bare Ir(111) slab, C atom (in C8H24N4Ta; bonded to 3 H and N; one of 8 alike) of the adsorbed product of the step Ta(NMe2)5 → Ta(NMe2)4* + NMe2*, adsorbed at an areal density of 0.98/nm² / r2SCAN on r2SCAN+rVV10 geometries (remark: the product may have lower forms) / Bader charge of C (ground state): 0.30 e / Bader charge of C (with the core hole, counting its charge): -0.80 e / adsorbate's gain of Bader electrons with the core hole (which overstates the charge transfer): 0.61 / range of the initial-state C 1s shifts over the like atoms (highest less lowest): 0.50 eV
a-Si<sub>3</sub>N<sub>4</sub> with 4.3 NH<sub>2</sub> sites and 4.3 NH sites per nm² of surface, C atom (in a molecule with no bond to the surface; bonded to 3 H and C; one of 2 alike) of intact adsorbed iPrOH, adsorbed at an areal density of 0.86/nm² / r2SCAN on r2SCAN+rVV10 geometries (remark: one small patch, and a learned potential made the glass; the surface is metastable, as it has a lower form) / Bader charge of C (ground state): 0.04 e / Bader charge of C (with the core hole, counting its charge): -1.10 e / adsorbate's gain of Bader electrons with the core hole (which overstates the charge transfer): 0.07 / range of the initial-state C 1s shifts over the like atoms (highest less lowest): 0.10 eV